We ran PET-OMat-S (machine-learned potential) on CrTiMo2N4 (P2/m) and found that its highest phonon frequency at q = 0 for the cell used in the calculation is 598.7 cm-1.

We ran PET-MAD-S 1.6 (machine-learned potential) on ZnSiCl6 (P3) and found that its highest phonon frequency at q = 0 for the cell used in the calculation is 575.9 cm-1 and its total energy with respect to the R-3-ordered phase is -0.799 meV per atom.